Computed values

Calculations on Sc on Hf's site in monoclinic HfO2 in P21/c (net spin 1 μB at charge 0 and 0 μB at charge -1) with HISS (remark: the same atoms are lower as another defect; such values missed their lab check) yield a vertical PL energy, conduction band electron captured by the defect at q = 0 of 4.00 eV. Calculations on a platinum interstitial defect (Ptᵢ) in GaN (gallium nitride) (net spin moment: 1 μB for charge +1, 0 μB for charge 0) with r²SCAN (remark: such energies were too low in their lab check) yield a vertical PL energy, conduction band electron captured by the defect at q = +1 of 1.13 eV, a Franck-Condon photoionization energy for electron release from charge 0 of 2.16 eV, a vertical emission energy for radiative capture of a hole by the defect in charge state 0 of 0.21 eV and a vertical excitation energy from the VBM to the defect level, initial charge state +1 of 1.24 eV. Calculations on substitutional niobium (Nb_Si) in Si (silicon) (net spin moment: 0 μB for charge +1, 1 μB for charge 0) with HSE06 (remark: such energies were too low in their lab check) yield a vertical PL energy, conduction band electron captured by the defect at q = +1 of 0.44 eV, a Franck-Condon photoionization energy for electron release from charge 0 of 1.10 eV and a vertical excitation energy from the VBM to the defect level, initial charge state +1 of 0.70 eV. With DD-r²SCAN, we obtain for a substitutional tantalum impurity at the silicon site (Ta_Si) in β-silicon nitride (net spin moment: 0 μB for charge +1, 1 μB for charge 0) (remark: such values missed their lab check) a vertical PL energy, conduction band electron captured by the defect at q = +1 of 2.63 eV, a Franck-Condon photoionization energy for electron release from charge 0 of 4.18 eV, a vertical emission energy for radiative capture of a hole by the defect in charge state 0 of 2.77 eV and a vertical excitation energy from the VBM to the defect level, initial charge state +1 of 4.32 eV. With HISS, we obtain for a tantalum interstitial defect (Taᵢ) in 4H-silicon carbide in P6₃mc, no. 186 (net spin moment: 0 μB for charge +3, 1 μB for charge +2) (remark: such values missed their lab check) a vertical PL energy, conduction band electron captured by the defect at q = +3 of 1.79 eV, a Franck-Condon photoionization energy for electron release from charge +2 of 2.75 eV, a vertical emission energy for radiative capture of a hole by the defect in charge state +2 of 0.93 eV and a vertical excitation energy from the VBM to the defect level, initial charge state +3 of 1.89 eV.